According to N12, a neutral Au-on-Ni antisite defect (Au_{Ni}) (5-fold site) in Ca2AuNi3Ge4 (P-4m2) (supercell of 30 atoms) has a density of states within about 0.4 eV of the Fermi energy of 0.496 states/eV per atom.
According to DFT (PBEsol), the Sc2GeTe4(001) surface (P-1) (slab thickness = 19.2 Å) has a surface energy σ of 0.92 J m⁻².
According to DFT (PBEsol), the TiMo2Al(110) surface (F-43m) (slab thickness = 8.8 Å) has a surface energy σ of 2.27 J m⁻².
At the HSE06 hybrid DFT level, a two-dimensional structure of InSe2 shows a calculated widest band gap in the vicinity of the Fermi level of 1.363 eV and a calculated energy separation between the highest filled and lowest empty states of 1.363 eV.
At the DFT (PBEsol) level, a substitutional Sb impurity at the Zn site (Sb_{Zn}) (site 2 of 2) in tarbuttite (HZn2PO5) (12.5% Sb doping) shows a net μ_spin per cell of 1 μ_B and a maximum spin magnetic moment on a single atom of 0.338 μ_B.
According to optB86b-vdW, the LaPtPdIn(10-10) surface (P6_3mc) (slab thickness = 8.0 Å) has a density of states within about 0.2 eV of the Fermi energy of 0.569 states/eV per atom.
According to optB88-vdW, the Hf3P(110) surface (I-4) (slab thickness = 15.0 Å) has a density of states within about 0.2 eV of the Fermi energy of 0.803 states/eV per atom.
At the r2SCAN meta-GGA level, Zn substituting for Ag (next to 9 Ag and 3 Au) in AuAg5 (P-62m) (1 in 30) (remark: doubtful) shows a substitution energy E_sub of 0.02 eV.